* LaRh$_3$Ga$_2$ (P6/mmm, #191), neutral La vacancy defect, 36-atom cell, μ$_i$ = μ$_i$(pure element): PBEsol defect formation energy 4.18 eV
* Mg$_3$Ga$_{13}$ (Amm2, #38), neutral Mg vacancy defect (next to 10 Ga and 2 Mg), Mg-rich environment, 32 atoms per supercell: r²SCAN defect formation energy 0.46 eV
* Y3NiIn3Si2 (P31m), neutral Y interstitial, 27-atom cell, from the pure elements: r²SCAN defect formation energy 4.30 eV
* MgCd2ZnS4 (R3m), neutral S vacancy (next to 3 Mg and 1 Zn), 32-atom cell, from the pure elements: PBEsol defect formation energy 3.94 eV
* Pt$_7$Ag$_5$ (Pmm2, #25), neutral Pt-on-Ag antisite defect (next to 5 Ag and 7 Pt), Pt-rich environment, 36 atoms per supercell: PBEsol defect formation energy 0.16 eV
* Ga$_3$AlPAs$_3$ (Pc, #7), neutral As vacancy defect (next to 2 Al and 2 Ga), 32-atom cell, μ$_i$ = μ$_i$(pure element): HSE06 (remark: doubtful: it includes the strain energy of another functional's geometry) defect formation energy 2.85 eV
* ThTa$_2$O$_7$ (P-1, #2), neutral O vacancy defect (site 7 of 7), 40-atom cell, μ$_i$ = μ$_i$(pure element): PBEsol (remark: doubtful: it relaxed to a cell whose proportions differ from the given one's by over 8%) defect formation energy 5.36 eV
* ScRhAu$_2$ (P4/mmm, #123), neutral Sc vacancy defect, 32-atom cell, μ$_i$ = μ$_i$(pure element): PBEsol defect formation energy 4.05 eV
* Zr$_2$Ti$_3$NbN$_6$ (Pmm2, #25), neutral N vacancy defect (site 2 of 6), 48-atom cell, μ$_i$ = μ$_i$(pure element): r²SCAN+D3(BJ)-ATM defect formation energy 2.60 eV
* KAlSiO$_4$ (I-4, #82), neutral Si-on-Al antisite defect, 28-atom cell, μ$_i$ = μ$_i$(pure element): PET-OMat-S+D3(BJ) (machine-learned potential) defect formation energy 2.58 eV
* SrPdRuGe2 (I-4m2), neutral Ge vacancy, 25-atom cell, from the pure elements: HSE06 (remark: doubtful: it includes the strain energy of another functional's geometry) defect formation energy 2.89 eV
* InAlSe$_3$ (Cmc2$_1$, #36), neutral In-on-Al antisite defect, 30-atom cell, μ$_i$ = μ$_i$(pure element): vdW-DF2 (remark: doubtful: it includes the strain energy of another functional's geometry) defect formation energy 1.86 eV
* WMoSe2Te2 (Pmm2), neutral Mo vacancy (next to 4 Se and 2 Te), 24-atom cell, from the pure elements: rVV10 defect formation energy 3.70 eV
* Ag$_2$ZnSiTe$_4$ (I-42m, #121), neutral Zn-on-Si antisite defect, 32-atom cell, μ$_i$ = μ$_i$(pure element): PBEsol defect formation energy -0.33 eV
* CsRbHOCl (Cm, #8), neutral Cl vacancy defect, 30-atom cell, μ$_i$ = μ$_i$(pure element): r²SCAN defect formation energy 4.76 eV
* Y$_2$CN$_2$O$_2$ (P6$_3$/mmc, #194), neutral C vacancy defect, 42-atom cell, μ$_i$ = μ$_i$(pure element): r²SCAN defect formation energy 3.71 eV
* CaY$_6$Se$_8$ (Fm-3m, #225), neutral interstitial B atom, 60-atom cell, μ$_i$ = μ$_i$(pure element): r²SCAN (remark: doubtful) defect formation energy 2.17 eV
* NbWS$_2$Se$_2$ (Cm, #8), neutral S-on-Se antisite defect (site 1 of 4), 24-atom cell, μ$_i$ = μ$_i$(pure element): LDA (remark: doubtful: it includes the strain energy of another functional's geometry) defect formation energy -0.68 eV
* PtIn$_5$ (I4/mcm, #140), neutral Pt vacancy defect, Pt-rich environment, 24 atoms per supercell: r²SCAN+SOC (remark: doubtful: it includes the strain energy of another functional's geometry) defect formation energy 1.91 eV
* Cu$_2$Te (Cmcm, #63), neutral Cu vacancy defect (11-fold site), Te-rich environment, 36 atoms per supercell: rVV10 defect formation energy 0.36 eV
* W$_4$MoS$_7$Se$_3$ (Cm, #8), neutral Mo-on-W antisite defect (site 2 of 4), 30-atom cell, μ$_i$ = μ$_i$(pure element): rVV10 defect formation energy -0.33 eV
* BaRuSbO$_6$ (P312, #149), neutral Ba interstitial, 27-atom cell, μ$_i$ = μ$_i$(pure element): BLYP (remark: doubtful: it includes the strain energy of another functional's geometry) defect formation energy -2.82 eV
* Sr$_2$CoNbO$_6$ (Fm-3m, #225), neutral interstitial Li atom, 40-atom cell, μ$_i$ = μ$_i$(pure element): mBEEF (remark: doubtful: it includes the strain energy of another functional's geometry) defect formation energy 4.40 eV
* Mn6CN2 (P-31m), neutral N interstitial, 27-atom cell, from the pure elements: HSE06 (remark: doubtful: it includes the strain energy of another functional's geometry) defect formation energy 1.80 eV